Calculated properties

r2SCAN gives Eu2RuRh4B4 (Fmmm) a largest atomic moment of 6.65 μB, a magnetisation of 1.00 T, a size of the spin polarisation at Fermi level of 47 % and a lead of parallel spins over the best other order of 11 meV per magnetic atom. r2SCAN predicts that MnFe3SbAs (P4mm) has a largest atomic moment of 3.81 μB, a magnetisation of 0.00 T, a size of the spin polarisation at Fermi level of 0.0 % and a lead of parallel spins over the best other order of -4.8 meV per magnetic atom. r²SCAN+rVV10 gives Ba4Fe2S4I5 (No. 87) a largest atomic moment of 3.20 μB and a magnetisation of 0.00 T. r2SCAN gives TiFeH3 (P4mm) a largest atomic moment of 1.91 μB, a magnetisation of 0.00 T and a size of the spin polarisation at Fermi level of 0.0 %.